DFT results

BeH4Li2 [#122] by DFT (PBE) => calculated least direct gap 4.69 eV
CoH7Mn2 [#5] by a test of r2SCAN's magnetic order (no splitting calculated) => mean altermagnetic splitting in HSE06 0.000 eV
ScSiBO5 [C2/c] by r2SCAN meta-GGA => net magnetic moment 0.00 μB/atom
K2O3S2Ti2 [#12] by r2SCAN+rVV10 => bulk modulus 54 GPa